First-principles data

## 5-layer stack of BN in Ab Ba Cb Bc Cb stacking, stacking notation starts at the bottom, capitals mark anions
r2SCAN+rVV10 results
remark: not checked against measurements
V_5 − V_4 (mean electrostatic potential at each layer's atoms, layers numbered from the bottom): -26.2 mV
Δne transferred upwards from layer 4 to layer 5: 0.17 ×10¹² cm⁻²